Simulation summary

formula; symmetry; functional; result
Ca2Pd2ZnGa; Ibam; DFT (r2SCAN); "Ca 3d PDOS at EF (states/eV/Ca atom) 0.45; Pd 4d PDOS at EF (states/eV/Pd atom) 0.16; Zn 3d PDOS at EF (states/eV/Zn atom) 0.008; Ga 4s PDOS at EF (states/eV/Ga atom) 0.077; Ga 4p PDOS at EF (states/eV/Ga atom) 0.64"
Hf6SiBi2; P-62m; DFT (r2SCAN); "Hf 5d PDOS at EF (states/eV/Hf atom) 0.62; Si 3p PDOS at EF (states/eV/Si atom) 0.15; Bi 6s PDOS at EF (states/eV/Bi atom) 0.006; Bi 6p PDOS at EF (states/eV/Bi atom) 0.064"
Ta-Pd-Cu compound TaPd5Cu2; I4/mmm; DFT (r2SCAN); "Ta 5d PDOS at EF (states/eV/Ta atom) 0.59; Pd 4d PDOS at EF (states/eV/Pd atom) 0.15; Cu 3d PDOS at EF (states/eV/Cu atom) 0.15"
Cs4U3PuS8 (cesium uranium plutonium sulfide); R-3m; r2SCAN+rVV10; "U 6d PDOS at EF (states/eV/U atom) 0.13; U 5f PDOS at EF (states/eV/U atom) 0.45; Pu 6d PDOS at EF (states/eV/Pu atom) 0.14; Pu 5f PDOS at EF (states/eV/Pu atom) 0.52; S 3p PDOS at EF (states/eV/S atom) 0.023"
Mg2TaNbN4 (magnesium tantalum niobium nitride); P2/m; DFT (r2SCAN); "Ta 5d PDOS at EF (states/eV/Ta atom) 0.59; Nb 4d PDOS at EF (states/eV/Nb atom) 0.91; N 2p PDOS at EF (states/eV/N atom) 0.15"
Y8ZnTe4S3; R-3m; r2SCAN+rVV10; "Y 4d PDOS at EF (states/eV/Y atom) 0.86; Zn 3d PDOS at EF (states/eV/Zn atom) 0.017; Te 5s PDOS at EF (states/eV/Te atom) 0.007; Te 5p PDOS at EF (states/eV/Te atom) 0.15; S 3p PDOS at EF (states/eV/S atom) 0.058"
ZrGaH (zirconium gallium hydride); Pnma; DFT (r2SCAN); "Zr 4d PDOS at EF (states/eV/Zr atom) 0.34; Ga 4s PDOS at EF (states/eV/Ga atom) 0.008; Ga 4p PDOS at EF (states/eV/Ga atom) 0.066; H 1s PDOS at EF (states/eV/H atom) 0.006"
Rh-Bi compound RhBi2; Pnnm; r2SCAN+rVV10; "Rh 4d PDOS at EF (states/eV/Rh atom) 0.30; Bi 6s PDOS at EF (states/eV/Bi atom) 0.024; Bi 6p PDOS at EF (states/eV/Bi atom) 0.26"
Ir-Pt-Ag compound IrPtAg; P4/nmm; DFT (r2SCAN); "Ir 5d PDOS at EF (states/eV/Ir atom) 1.01; Pt 5d PDOS at EF (states/eV/Pt atom) 0.55; Ag 4d PDOS at EF (states/eV/Ag atom) 0.048"
Ca-Co-Ga compound CaCo2Ga9; P6/mmm; DFT (r2SCAN); "Ca 3d PDOS at EF (states/eV/Ca atom) 0.14; Co 3d PDOS at EF (states/eV/Co atom) 0.24; Ga 4s PDOS at EF (states/eV/Ga atom) 0.018; Ga 4p PDOS at EF (states/eV/Ga atom) 0.11"
Sr2Cu3AuAs4; P-4m2; DFT (r2SCAN); "Sr 4d PDOS at EF (states/eV/Sr atom) 0.17; Cu 3d PDOS at EF (states/eV/Cu atom) 0.22; Au 5d PDOS at EF (states/eV/Au atom) 0.21; As 4s PDOS at EF (states/eV/As atom) 0.027; As 4p PDOS at EF (states/eV/As atom) 0.55"
Co-Ni compound Co3Ni2; R-3m; DFT (r2SCAN); "Co 3d PDOS at EF (states/eV/Co atom) 0.74; Ni 3d PDOS at EF (states/eV/Ni atom) 0.88"
Ca-Rh-Bi compound CaRhBi; Pnma; DFT (r2SCAN); "Ca 3d PDOS at EF (states/eV/Ca atom) 0.26; Rh 4d PDOS at EF (states/eV/Rh atom) 0.63; Bi 6s PDOS at EF (states/eV/Bi atom) 0.039; Bi 6p PDOS at EF (states/eV/Bi atom) 0.46"
NbCd3; Pm-3m; DFT (r2SCAN); "Nb 4d PDOS at EF (states/eV/Nb atom) 1.30; Cd 4d PDOS at EF (states/eV/Cd atom) 0.012"
CaCoAgGe (calcium cobalt silver germanide); P4/nmm; DFT (r2SCAN); "Ca 3d PDOS at EF (states/eV/Ca atom) 0.44; Co 3d PDOS at EF (states/eV/Co atom) 0.60; Ag 4d PDOS at EF (states/eV/Ag atom) 0.034; Ge 4s PDOS at EF (states/eV/Ge atom) 0.033; Ge 4p PDOS at EF (states/eV/Ge atom) 0.33"
Na-Pd-Hg compound NaPdHg; Imma; DFT (r2SCAN); "Pd 4d PDOS at EF (states/eV/Pd atom) 0.17; Hg 5d PDOS at EF (states/eV/Hg atom) 0.016"